Computed values

formula	space group	system	functional	remark	distance from the Mg atom to its nearest neighbour, Si (charge +1) [Å]	displacement of the Mg atom from the lattice site (charge +1) [Å]	distance from the Mg atom to its nearest neighbour, Si (charge 0) [Å]	displacement of the Mg atom from the lattice site (charge 0) [Å]	distance from the Mg atom to its nearest neighbour, Si (charge -1) [Å]	displacement of the Mg atom from the lattice site (charge -1) [Å]
diamond cubic Si	Fd-3m	Mg on Si's site	DD-RSH-CAM	this charge state isn't settled	2.51	0.11	2.47	0.17	2.47	0.14